First-principles data

Sn2S3Se (space group P3m1), neutral S-on-Se antisite defect (S_Se) (site 1 of 2), pure-element reservoirs, 36-atom supercell
functional: r²SCAN+rVV10
remark: doubtful: it includes the strain energy of another functional's geometry
formation energy E_f: -0.30 eV

In3GaSe4 (space group P3m1), neutral In vacancy defect (Vac_In) (site 1 of 3), pure-element reservoirs, 32-atom supercell
functional: PET-MAD-S 1.6+D3(BJ) (machine-learned potential)
formation energy E_f: 2.77 eV

MoReS3Se (space group Pm), sheet, 1 layer
functional: PBE+D3(BJ)
cleavage energy Ecl: 0.58 J m-2

Ge3SiO8 (space group P2), Bi incorporated on the Ge sublattice (Bi_Ge) (site 1 of 3), 1 out of 6
functional: mBJ
remark: doubtful
total magnetic moment per cell: 0.992 μB